DFT results

Crystal  Space group  Case  Functional  Aluminum-27 nuclear quadrupole coupling eQV_zz/h [MHz]  Spin-up minus spin-down electron count in the atom's Voronoi cell [electrons]
α-Al2O3  R-3c  aluminum vacancy defect, charge -1, spin 1, about C1 symmetry, nucleus: Al with 6 O at 1.82 to 1.97 Å, 1.93 Å from the atom with the most spin  r2SCAN on HSE06 geometries  3.05  -0.005
w-AlN  -  carbon-for-nitrogen substitution complexed with a nitrogen vacancy defect, charge +1, spin 1/2, about Cs symmetry, nucleus: Al with 3 N at 1.84 to 1.90 Å, 3.42 Å from the atom with the most spin  DD-PBE0 on HSE06 geometries  21.5  0.142